rev-vdW-DF2 gives the reaction SiHF3* → SiF3* + H* on Si-terminated C49-TiSi2(021) (axes a < c < b) (remark: the saddle is mainly another motion than the bond's breaking) a Si-H distance in the transition state (breaking bond) of 1.51 Å, a magnitude of the transition state's imaginary frequency (rigid slab) of 35 cm-1, a net Bader charge on the adsorbate in the transition state of -0.17 e and a zero-point correction to the forward barrier of -0.02 eV.
rev-vdW-DF2 gives SiHOH* → SiOH* + H* on the Mo/Si-terminated (110) surface of tetragonal MoSi₂ a Si-H distance in the transition state (breaking bond) of 3.05 Å, a magnitude of the transition state's imaginary frequency (rigid slab) of 422 cm-1, a net Bader charge on the adsorbate in the transition state of -0.81 e and a zero-point correction to the forward barrier of -0.04 eV.